Calculated properties

Compound	System	Theory	Remark	Result
amorphous InGaZnO₄ with a surface OH concentration of 6.9 per nm²	reaction O-ZnEt* + H2O → O-Zn(OH)* + C2H6 (co-reactant's ligand exchange; following O-H* + ZnEt2 → O-ZnEt* + C2H6; the grafted Zn is bonded to two O of the surface), cell cross-section 1.16 nm² parallel to the surface	transition-state theory on rev-vdW-DF2//r²SCAN+rVV10	r2SCAN+rVV10 missed its lab check on barriers; one patch of a glass that a learned potential made; the barrier may be largely the molecule's release from another site	log10 of the rate constant of crossing the barrier in s⁻¹ (from the adsorbed state, 300 °C) 0.4; log10 of the rate constant of crossing the barrier in s⁻¹ (from the adsorbed state, 400 °C) 2.1
reaction 2/3 Al(CH3)3(g) + MoI4(g) → Mo(s) + 2/3 AlI3(g) + 2 CH3I(g)	-	CCSD(T) with measured sublimation enthalpies	-	reaction enthalpy at 298 K -1.68 eV
amorphous Si₃N₄, surface groups: 4.3 NH₂/nm² + 4.3 NH/nm²	reaction N-H* + Ru(acac)3 → N-Ru(acac)2* + Hacac (Ru(acac)3 = tris(acetylacetonato)ruthenium) at a full inhibitor layer of acetic acid (bound by AcOH + NH2* → C2H3O2* + NH3; 4.3 per nm²), 10 Pa gas pressure, 1.16 nm² cell	transition-state theory on optB88-vdW//r²SCAN+rVV10	not checked against measurements; from a constrained structure, not a true saddle; its edge-sharing tetrahedra may be unusually reactive; one patch of a glass that a learned potential made; the slab has a lower form; with estimated vibrations	log10 of the reaction probability per collision (250 °C) -33.3
elementary step CCCCC* → CCCC* + C* on CoAl(110) with mixed Al/Co termination	-	harmonic transition-state theory on RPBE//rev-vdW-DF2	-	log10 of the forward rate constant in s⁻¹ (200 °C) -2.9; log10 of the forward rate constant in s⁻¹ (300 °C) -0.1; log10 of the forward rate constant in s⁻¹ (400 °C) 1.9; log10 of the backward rate constant in s⁻¹ (300 °C, per site at unit coverages) -1.5
bare W(110) versus amorphous Si3N4 with 4.3 NH2 and 4.3 NH per nm²	initial uptake of MoCl5 after the inhibitor tris(dimethylamino)(methyl)silane (100 Pa; a full layer wherever it stays), precursor at 10 Pa	transition-state theory on rev-vdW-DF2//r²SCAN+rVV10 (no better than guessing on published processes)	this method missed its lab check on sticking probabilities; first steps on ideal surfaces, not a film's selectivity; one patch of a glass that a learned potential made; the limits are for a further step that takes 1 s or no time; the slab has a lower form; this approach missed its lab check on selectivity; uptake on Si3N4 may be too high; uptake on W(110) may be too high	lower limit of log10 of the uptake rate on W(110) over that on Si3N4 (550 °C) 0.4; upper limit of log10 of the uptake rate on W(110) over that on Si3N4 (550 °C) 1.4
third transition state in the aqueous cleavage of the Si-O bond of Si(OH)F2-OSi(OH)3 (a cluster model of SiO2) by acid hydrolysis with H3O⁺	3 further explicit waters, etchant at 1 mol/L, associative path; at this point: H transfer	ωB97M-V/SMD//B3LYP-D4	-	Si-O Wiberg bond order (bond to the leaving group) 0.37; intrinsic atomic orbital charge on the central Si 2.00 e; intrinsic atomic orbital charge on the leaving O -0.87 e
amorphous In-Zn oxide (In:Zn = 1:5)	O atom (bonded to 2 In and 2 Zn; 3.49 Å from the defect) at an O vacancy (charge +2; the missing O was bonded to 4 Zn; nearest metals Zn at 1.7 Å, Zn at 2.1 Å, Zn at 2.9 Å, Zn at 2.9 Å and Zn at 3.0 Å)	r2SCAN meta-GGA	such values missed their lab check; a learned potential made the glass	quadrupole coupling C_Q of ¹⁷O 1.97 MHz; field-gradient asymmetry η 0.62
OH-terminated amorphous HfO₂ (6.7 OH nm⁻²)	reaction [C2H3O2]* + HfCp2Cl2 → Cl* + [C2H3O2]Hf(C5H5)2Cl* (HfCp2Cl2 = dichlorobis(cyclopentadienyl)hafnium) at a full inhibitor layer of acetic acid (bound by AcOH + OH* → C2H3O2* + H2O; 6.7 per nm²), less one molecule per cell,, 10 Pa gas pressure, 1.19 nm² cell	transition-state theory on ωB97M-V//r²SCAN+rVV10	not checked against measurements; an unconfirmed saddle; one patch of a glass that a learned potential made; the product can fall back, so it assumes a further step that takes 1 s; with estimated vibrations	log10 of the net rate per site in s⁻¹, ignoring competing reactions (150 °C) -14.1; log10 of the net rate per site in s⁻¹, ignoring competing reactions (250 °C) -14.0; log10 of the net rate per site in s⁻¹, ignoring competing reactions (350 °C) -13.9